{"formula": "Au8Zn2Sn", "sg": "C2/m", "xc": "PBEsol", "mean density of states in a window of roughly ±0.4 eV centred on E_F [states/eV per atom]": 0.276}
{"formula": "SnCdGe2As4", "sg": "P1", "xc": "r²SCAN", "mean density of states in a window of roughly ±0.4 eV centred on E_F [states/eV per atom]": 0.194}
{"formula": "VTi2Si3C6", "sg": "P3m1", "xc": "OFR2", "mean density of states in a window of roughly ±0.4 eV centred on E_F [states/eV per atom]": 0.288}
{"formula": "Ga2Al3O8", "sg": "C2/m", "case": "-1% [100] uniaxial strain", "xc": "PBEsol", "mean density of states in a window of roughly ±0.4 eV centred on E_F [states/eV per atom]": 0.379, "E_strain [meV per atom]": 0.619, "σ (uniaxial, tension positive) [GPa]": -1.885}
{"formula": "Ge8SiC7", "sg": "P3m1", "case": "at 1 GPa", "xc": "LAK", "mean density of states in a window of roughly ±0.4 eV centred on E_F [states/eV per atom]": 0.222}
{"formula": "VHf3S4Te4", "sg": "P3m1", "case": "+3.6% shear strain between [11-20] and [0001]", "xc": "PBEsol+SOC", "mean density of states in a window of roughly ±0.4 eV centred on E_F [states/eV per atom]": 0.423, "maximum spin magnetic moment on a single atom [μB]": 1.287, "maximum magnitude of the site-projected orbital moment [μB]": 0.030}
{"formula": "Ta3HfO8", "sg": "Cmmm", "xc": "r²SCAN-L", "remark": "doubtful: the cells may differ in a second way, such as a distortion that only some of them made, so their differences needn't come from the stated change", "mean density of states in a window of roughly ±0.4 eV centred on E_F [states/eV per atom]": 0.925}
{"formula": "Ba3MnSb2O6", "sg": "P-3m1", "case": "at 3 GPa", "xc": "r²SCAN+rVV10", "mean density of states in a window of roughly ±0.4 eV centred on E_F [states/eV per atom]": 0.174, "electron spin polarization in an energy window around E_F [%]": 25.28, "maximum spin magnetic moment on a single atom [μB]": 4.337}